First-principles data

Compound  Symmetry  Case  Functional  Remark  Result
Pt4Se5Te3  P3m1  [1-100] axis strained uniaxially by +1%  PBE+D3(BJ)  -  strain averaged over the two transverse directions -0.378 %
sodium bismuth zirconium oxide (NaBiZr2O6)  P4mm  -  mBJ  doubtful  directionally averaged hole effective mass (harmonic mean) 2.198 m₀
NaLaO2  R-3m  -  PBE+D3  -  conduction-band effective mass 0.45 m₀
CaBiI  Fmmm  at 6 GPa  DFT-PBEsol  -  theoretical band gap Eg 0.0 eV
lead mercury selenide (PbHgSe2)  P-4m2  -  DFT-PBEsol  -  ρ_calc 6.978 g/cm3; average distance from each atom to its closest neighbor 2.740 angstrom; a-axis length 4.534 angstrom; c 6.548 angstrom; avg. NN distance at the Pb site (4 neighbors) 2.926 angstrom
SmNiFeGa2 intermetallic  I-4m2  fixed SmNiFeSn2 cell  DFT-PBEsol  -  net magnetic moment μ 1.6 μB/atom
Hf2SeTe3  P3m1  -  rVV10  -  average volume per atom 30 Å³ per atom
MnCoNi2 intermetallic  F-43m  -  revPBE  -  net magnetic moment μ 1.6 μB/atom